Calculated properties

Formula, Symmetry, System, Method, Remark, Result
interstitial O near the interface of amorphous HfO2 on monolayer WS2, -, "0.3 Å into the monolayer WS2 from interface 1, bonded to 3 Hf at charge +1, bonded to 3 Hf at charge -2", HSE06+D3(BJ), one site in one model; includes a wider rearrangement of the stack; the defect moves or rebonds away from this site; not converged with the cell's size; its depth differs with its charge; this method missed its lab check, "0/-2 transition energy above the valence-band top of single-layer WS₂ 1.34 eV; thermodynamic (0/-2) charge-state transition level below the CB minimum of single-layer WS₂ 0.72 eV; trap energy ET − EV for the 0/-2 transition, with respect to the a-HfO₂ valence band 2.61 eV; E_CBM(a-HfO₂) − ε(0/-2) 2.94 eV"
CH₃CHCH* → CH₃CCH* + H* on the Al-terminated NiAl(100) surface, -, -, harmonic transition-state theory on r2SCAN+rVV10//rev-vdW-DF2, the same calculation in rev-vdW-DF2 missed its lab check on barriers, "decadic logarithm of the forward rate coefficient in s⁻¹ at 200 °C 10.3; decadic logarithm of the forward rate coefficient in s⁻¹ at 300 °C 10.8; decadic logarithm of the forward rate coefficient in s⁻¹ at 400 °C 11.2; common logarithm of the rate constant of the back reaction in s⁻¹ per site, at 300 °C and unit coverages 7.1"
InP, -, "gold dopant on an indium site, charge +1, spin 3/2, about Td symmetry, nucleus: P with 1 Au at 2.45 Å and 3 In at 2.58 Å, 2.45 Å from the atom with the most spin, mean of 4 alike", PBEsol on HSE06 geometries, the ground state is unsure; a mean over unlike nuclei or directions; not a gapped ground state in this method; the isotropic part lacks core polarization; in a test radical the isotropic part was over 25% off the all-electron value, ³¹P Fermi contact hyperfine constant 48.9 MHz; ³¹P dipolar HFC A_dip (A∥ = A_iso + 2A_dip) 18.4 MHz
gas-phase oxidative addition Mo(EtCp)2 + SiH4 → MoH(EtCp)2(SiH3), -, -, PBE0-D3(BJ)//ωB97X-D3(BJ), the same calculation in ωB97M-V missed its lab check on activation energies; spin-contaminated, "enthalpy of activation at 298 K (singlet pathway, from separated reactants) 33.3 kJ mol⁻¹"
RuAl, Pm3̄m, "niobium diffusion by exchange with a vacancy, Al-site substitutional–vacancy pair, vacancy also on the Al site", DFT (r2SCAN), not checked against measurements; activation energies built on it missed their lab check, "migration energy for three-dimensional diffusion 3.91 eV; maximum saddle-point energy of the dopant-moving jumps, with the lowest dopant–vacancy pair as zero 3.91 eV"
amorphous InGaZnO4, -, "reaction Zn-O + HBr → Zn-Br + H-O of one molecule with one Zn-O bond, at one 1.97 Å bond picked as typical, with the attacked Zn bonded to 4 O, and the leaving O to 1 Zn, 1 Ga and 2 In at angles of 104°, 106° and 112° to the bond", rev-vdW-DF2 on r2SCAN+rVV10 geometries, the same calculation in r2SCAN+rVV10 missed its lab check on reaction energies; a learned potential made the glass; other bonds change too; the search is unsure in glasses with a metal; the molecule falls apart with no barrier; includes a lasting rearrangement of the glass, overall reaction energy from the free gas molecule and guest-free glass to the product (negative if downhill) 1.25 eV
complex formation in aqueous solution according to [Cu(H₂O)₄]⁺ + C₆H₁₈N₄ ⇄ [Cu(C₆H₁₈N₄)]⁺ + 4 H₂O, -, "ligand, in any protonation state: triethylenetetramine", PBE0-D3(BJ)/SMD//B3LYP-D4 with no outer waters, the same calculation in ωB97M-V/SMD missed its lab check; the method's mean absolute error on like measurements is 10.0 log units, common logarithm of the equilibrium binding constant at 25 °C 24.4
zincblende ZnS, -, chromium dopant on a zinc site, hybrid DFT (HSE06), this method missed its lab check, highest stable charge q 1 e; lowest value of q among the stable charge states -1 e
baddeleyite (ZrO₂), -, "calcium dopant on a zirconium site, charge -1, spin 1/2, about C1 symmetry, nucleus: O with 3 Zr at 2.05 to 2.22 Å, 2.68 Å from the atom with the most spin", r2SCAN on HSE06 geometries, this charge is never the stable one; in a test radical the isotropic part was over 25% off the all-electron value, ¹⁷O A_iso -15.3 MHz; ¹⁷O dipolar hyperfine coupling T (A∥ = a_iso + 2T) -12.6 MHz
"single Ga atom on free-standing monolayer 1H-MoSe₂ with a V_MoSe3 vacancy complex (one Mo and three neighbouring Se, cut from the upper face)", -, -, rev-vdW-DF2 on r2SCAN+rVV10 geometries, "not checked against measurements; a trap on the path costs more to leave; from below, a trap on the path costs more to leave; leaving the opening costs more", "top-to-bottom penetration barrier (Eb) from the as-landed adsorbed state 0.17 eV; crossing barrier from the lower face to the upper face, with the landed adatom as initial state 0.08 eV"
rutile SnO₂, P4₂/mnm, "manganese dopant on a tin site, charge q = 0, 2S = 3, direction-averaged", HSE06 (partly with r2SCAN force constants) + T-matrix and Boltzmann transport, the same calculation in r2SCAN missed its lab check; leaves out scattering by the defect's spin or reorientation, defect concentration for a 10% reduction in lattice thermal conductivity at 300 K 7.1e+19 per cm³
CH3O adsorbed on Mo(321) precovered with 1.2 C6H6 per nm², -, 1.67 nm² cell, optB88-vdW//rev-vdW-DF2, the same calculation in rev-vdW-DF2 missed its lab check on clean surfaces; the clean surface's cell may differ in width, change in E_ads with respect to the pristine surface (positive = less strongly bound) 0.00 eV
zero-bias junction of FE Hf₀.₅Zr₀.₅O₂(001) (Pca2_1) with Ti-terminated TiN(111) on both sides, -, "8 cation planes thick, ordered alloy, rock-salt TiN strained to fit the film, abrupt single-domain model, polarization counted from cubic fluorite, with Ta in place of the metal of the electrode's first plane at its top interface, polarized toward the top interface, planes counted from the interface that the polarization points away from", r2SCAN+rVV10, not checked against measurements, out-of-plane polar shift between the cation and anion sublattices at cation layer 2 0.29 Å; out-of-plane polar shift between the cation and anion sublattices at cation layer 3 0.30 Å; out-of-plane polar shift between the cation and anion sublattices at cation layer 4 0.30 Å; out-of-plane polar shift between the cation and anion sublattices at cation layer 5 0.31 Å; out-of-plane polar shift between the cation and anion sublattices at cation layer 6 0.31 Å; out-of-plane polar shift between the cation and anion sublattices at cation layer 7 0.31 Å
the third transition state in the aqueous cleavage of the Si-Si bond of SiH(OH)-SiH2 in the ring SiH(OH)(SiH2)5 (a cluster model of amorphous silicon) by HF2⁻, -, "3 further explicit waters, etchant at 1 mol/L, associative path; at this point: 3 H transfers", ωB97M-V/SMD//B3LYP-D4, -, IAO atomic charge at the Si centre 1.29 e; IAO charge q(Si) of the leaving atom -0.13 e
fluorinated bixbyite In₂O₃(111) with a bridging fluorine density of 3.4 × 10¹⁴ cm⁻², -, "reacted HCOOH (split into CHO2 (on In) and H (on O)), at a coverage of 0.56/nm²", r2SCAN on r2SCAN+rVV10 geometries, other products may be lower, vacuum-level shift upon adsorption (vs. the adsorbate-free surface) -0.21 eV
HfZrO4, Pc, "N on O's site next to Ta on Hf's site, polar orthorhombic phase, Hf and Zr in alternate (001) planes, charge -1, spin 1/2, on the O site with 2 Hf and 2 Zr at a mean 2.19 Å, about C1 symmetry, nucleus: Ta with 1 N at 2.03 Å and 6 O at 2.06 to 2.35 Å, part of the defect and with the most spin", DD-PBE0 on HSE06 geometries, "transition-metal guests' couplings missed their lab check; the orbital term is left out, and may be large; the isotropic part lacks core polarization", dipolar hyperfine coupling constant of ¹⁸¹Ta (T in A∥ = a_iso + 2T) -59.4 MHz
"hydroxylated α-cristobalite SiO₂(101) (single silanols, 4.9 OH/nm²)", -, "band of the Hf-O stretch of O bonded to C and Hf (the lower in wavenumber of 2 such; one mode per cell) at the reacting site after the step O-H* + Hf(OEt)4 → O-Hf(OEt)3* + EtOH, in-plane cell area of 1.6 nm²", r2SCAN+rVV10, not checked against measurements; the product may have lower forms, "integrated IR absorption intensity per cell, polarised along the surface normal 12 km/mol"
Ru at the coincidence boundary between Ir (111) and Ti (0001), -, "1.02 nm² of interface per solute atom, supercell with 16:13 surface cells, rotation angle 13.9°, in-plane strains in Ti of 2.7% and 2.7%", DFT (r2SCAN), "not checked against measurements; an idealized interface, with no sites tried inside the Ti; the interface's composition is only metastable; a lower structure may exist", "segregation energy at the most stable site, relative to a substitutional site in bulk Ir (negative = favorable segregation) 0.04 eV"
NiSi, Pnma, "titanium atoms randomly occupying nickel lattice sites, 12% of Ni sites, equivalent to 6.2 per 100 total lattice sites", r2SCAN on PBEsol geometries, "a cell changed shape, which a film might not allow", N(EF) 0.36 states/(eV atom)
ZrSiO₄, I4₁/amd, "yttrium–fluorine defect pair (Y_Zr–F_O), in the q = 0 charge state", DFT (r2SCAN), -, "O Bader charge (one atom, 2.3 Å from the defect center) -1.50 e; average Bader charge of 2 O atoms 2.4 Å from the defect center -1.51 e; average Bader charge of 2 O atoms 2.5 Å from the defect center -1.50 e; Si Bader charge (one atom, 2.8 Å from the defect center) 3.19 e; Zr Bader charge (one atom, 3.0 Å from the defect center) 2.75 e; O Bader charge (one atom, 3.2 Å from the defect center) -1.51 e"
"Si0.5Ge0.5(100)-(2×1), with one F on each dimer atom", -, "etch step F2(g) → F (on a further Ge) + F (on its neighbour Ge and a further Ge), with the surface's Ge-Ge parted (the first reaction of F2 near the Si-Ge back bond of (*Ge)2SiF2; once the site has reacted with 1 F2), near the site: one Ge atom starts bonded to Si at 2.37, Ge at 2.43, Ge at 2.44, Ge at 2.44 Å, 1.22 nm² cell", rev-vdW-DF2//r2SCAN+rVV10, not checked against measurements; one random arrangement of the alloy, E_ads of the reactant prior to reaction (more negative = stronger binding) -0.14 eV; ΔE_rxn (separated reactants → product) -4.48 eV
an O vacancy near the interface of amorphous SiO2 on β-Ga2O3(-201), -, "3.7 Å into the β-Ga2O3 from interface 1, at a site bonded to 3 Ga", HISS, one site in one model; a nearby site is lower; a lower state of another sort isn't counted; not converged with the cell's size; the same calculation in HSE06 missed its lab check, ε(+2/0) above the β-Ga₂O₃ valence band maximum 3.30 eV
reaction Cu(acac)2(g) + 2/3 NH3(g) → Cu(s) + 2 CH3CCH(g) + 2 CH2CO(g) + 1/3 N2(g) + 2 H2O(g), -, acac: acetylacetonate, rev-vdW-DF2, "this method missed its lab check, putting depositions too far uphill", "reaction energy from total electronic energies 6.09 eV; Gibbs reaction energy at 200 °C, all gases at 1 bar each 1.90 eV; Gibbs reaction energy at 300 °C, all gases at 1 bar each 1.12 eV; Gibbs reaction energy at 400 °C, all gases at 1 bar each 0.36 eV"
bare β-Si₃N₄ (0001) surface, -, "C atom (bonded to 3 H and N; C-N 1.45 Å; one of 3 alike) of intact adsorbed Zr(NEtMe)4, at a coverage of 0.67/nm²", PBEsol ΔSCF on r2SCAN+rVV10 geometries, "not checked against measurements; the surface is metastable, as it has a lower form; partly dissociated, with a bond stretched by over 18%", ΔEB(C 1s) referenced to the mean of 4 C atoms bonded to 3 H and N in gas-phase TEMAZ 0.45 eV